Simulation summary

When the reaction Si-C + H2O → Si-OH + H-C of one molecule with one Si-C bond in CH₂-bridged OSG (SiCOH) with CH₂ at 25% of the bridging sites (modeled as Si₃₂C₁₆O₄₈H₃₂) (one site picked for a low-lying product, d(Si–C) = 1.87 Å, attacked Si bound to 2 O + 2 C, leaving C to 2 H + 2 Si, ∠Si–C–X = 107°, 111°, 116°) is calculated with rev-vdW-DF2 on r2SCAN+rVV10 geometries (remark: barely checked against measurements; the glass is a bond-switching model; probably about 0.2 eV too low, to judge by coupled cluster on molecules), the TS energy (relative to the isolated molecule and bare glass) is 1.79 eV and the barrier height from the molecule's lowest-energy configuration adjacent to the bond is 2.28 eV.